First-principles data

Formula; Symmetry; Case; Functional; Remark; Result
α-Al2O3; R-3c; C on Al's site next to F on O's site, charge +3, spin 1/2, about C1 symmetry, nucleus: Al with 5 O at 1.80 to 1.92 Å, 1.9 Å from the atom with the most spin; r2SCAN on HSE06 geometries; -; "²⁷Al CQ -5.06 MHz; atomic spin population (Voronoi partitioning) -0.004 electrons"
AlN; -; pair made of a B-on-Al substitution and a S-on-N substitution, charge 0, spin 1/2, about Cs symmetry, nucleus: Al with 4 N at 1.90 to 1.93 Å, 3.12 Å from the atom with the most spin, mean of 2 alike; r2SCAN on HSE06 geometries; "this charge is never the stable one; the sign means little, as η is near 1"; ²⁷Al CQ -1.46 MHz